Ba4PbAt4, (001) surface slab, about 11 Å thick, orientation given in the ordered crystal's axes, with chlorine in place of the outermost astatine by TASK -> ionization potential (IP) 1.9 eV
Cd2HgTe3, (100) surface slab, ~14 Å slab cut parallel to {11-20} of the hexagonal parent structure, with S occupying the outermost Te sites by r2SCAN -> ionization potential (IP) 5.6 eV
In4AlN2As3(11-20) (R3m, #160), t_film = 3.9 Å by BLYP -> ionization potential (IP) 4.7 eV
RaO(11-20) (P63/mmc, #194), t_film = 11.6 Å by TASK -> ionization potential (IP) 1.4 eV
LiTlSe2(110) (I-42d, #122), t_film = 4.2 Å by HSE06 -> ionization potential (IP) 6.3 eV
Sr3P2(10-10) (P-3m1, #164), t_film = 8.8 Å by HSE06 -> ionization potential (IP) 3.7 eV
Cd2ZnS2Te(010) (Imm2, #44), t_film = 4.2 Å by PBEsol -> ionization potential (IP) 4.9 eV
FrK2NbO4(100) (I-42m, #121), t_film = 6.5 Å by PBEsol -> ionization potential (IP) 5.2 eV
Cd2HgS3 (Cmc21), (010) surface, 3.6 Å film by r2SCAN -> ionization potential (IP) 5.8 eV
alpha-ThCl4(101), t_film = 11.5 Å by r2SCAN+SOC -> ionization potential (IP) 8.6 eV
SrS3 (P-421m), (100) surface, 6.7 Å film by r2SCAN -> ionization potential (IP) 5.6 eV
InAlAs2 (P3m1), (11-20) surface, 8.3 Å film by LDA -> ionization potential (IP) 5.4 eV
Cs2PdTeO6(11-20) (P-3m1, #164), t_film = 9.6 Å by r2SCAN -> ionization potential (IP) 6.2 eV
ordered Mg0.4Cd0.6S0.6Te0.4(11-20) (R3m, #160), t_film = 6.4 Å by PBEsol -> ionization potential (IP) 5.6 eV
TiSiC2(11-20) (R3m, #160), t_film = 7.9 Å by HSE06 (remark: doubtful: the cells may differ in a second way, such as a distortion that only some of them made, so their differences needn't come from the stated change) -> ionization potential (IP) 4.4 eV
Ba2AuN (R3m), (11-20) surface, 7.9 Å film by HSE06 -> ionization potential (IP) 3.0 eV